Computed values

crystal & space group & system & functional & result \\
\hline
MgO & Fm-3m & +1.5% shear strain between [001] and [110] & PET-MAD-S 1.6 (machine-learned potential) & E_strain 1.035 meV atom⁻¹; τ_shear 2.370 GPa \\
trigonal ordered Sc0.25Ga0.5Al0.25N & P3m1 & -4.5% biaxial strain in the (0001) plane, other dimensions held & r²SCAN & E_strain 73.95 meV atom⁻¹; mean in-plane stress (negative in compression) -23.88 GPa \\
rhombohedral Cu3VS3Se & R3m & +1.5% uniaxial strain along [11-20], other dimensions held & AM05+U & E_strain 0.899 meV atom⁻¹; uniaxial stress (tension positive) 0.998 GPa \\
monoclinic CaGe3S4 & Pm & +2.4% biaxial strain in the (010) plane, other dimensions held & rVV10 & E_strain 7.375 meV atom⁻¹; mean in-plane stress (negative in compression) 2.035 GPa \\